Calculated properties

Magnéli phase Ti6O11 (space group P-1) by rev-vdW-DF2 (remark: has imaginary modes; open d shells are described poorly without a U) -> ΔE(C2/m − this structure) 0.010 eV/atom